DFT results

r2SCAN+rVV10 predicts that Cs4MgAl6F24 (R-3m) (remark: with most of the surface rearranged) has a mean specific surface energy of the Wulff polyhedron of 0.42 J/m2, an area fraction of the dominant facet family in the Wulff shape of 53 %, an ECS flatness of 2.14, a Wulff shape elongation of 1, a particle sphericity from the Wulff construction of 0.84 and a formation energy at a particle size of 5 nm of -3.698 eV/atom.
r²SCAN predicts that PaAl3 (Pm-3m) has a root-mean-square Fermi speed ⟨v_F²⟩^(1/2) of 4.75 10⁵ m/s, a Drude plasma frequency for E ∥ a of 5.94 eV, an ω_p,b of 5.94 eV and a plasma frequency ω_p along c of 5.94 eV.
r²SCAN gives CsSrI3 (Cmcm) an E_f of -1.9 eV/atom.
HSE gives Vac_O^{0} in Zn4Ta2O9 (P-3c1) (μ_O at the O-rich limit) a formation energy of 4.6 eV.
r²SCAN gives K2(NO2)(NO3) (C2) (without spin polarization) a cell volume per atom of 16 A^3/atom.
r²SCAN predicts that LiSbO3 (R3c) has a magnetic moment of 0.0 μB per atom.
r²SCAN gives B33 TiNi an E_f of -0.4 eV/atom. Measurements on TiNi (B2, Pm-3m) find a formation enthalpy of -67.7 kJ/mol (298.15 K, calorimetry).
the study of a defect (r2SCAN, against HSE06's band edges, with one trapped carrier's self-interaction removed) predicts that Cd_Ag in NaAgCl2 (R-3m) has a defect formation energy E_f (E_F at midgap, most favorable chemical potentials) of 0.68 eV.
r²SCAN predicts that a (010)-oriented Mn3Fe9Si4 surface (Amm2) has a surface formation energy of 1.9 J/m2.
r2SCAN+rVV10 predicts that Bi8PdO8Br12 (C2/m) has a cell volume per atom of 22 A^3/atom.
HSE predicts that Ni4Ta2O9 (P-3c1) has a largest site-resolved magnetic moment of 1.72 Bohr magnetons, a spontaneous magnetization of 0.00 T and an E(lowest non-FM order) − E(FM) of -6 meV per magnetic atom.
r²SCAN predicts that the (310) surface of kravtsovite (PdAg2S) has a vacuum work function of 4.5 eV.
r2SCAN+rVV10 predicts that Mg2ZnO3 (Immm) has an E_f of -2.5 eV/atom.
r²SCAN gives InTaO3 (Fd-3m) a cell volume per atom of 15 A^3/atom.
r²SCAN gives PdReN2 (P-6m2) a cell volume per atom of 11 A^3/atom.
HSE gives KNaAl2Te2Se2 (C2/c) a calculated direct band gap of 2.97 eV and a calculated E_g (with SOC) of 2.82 eV.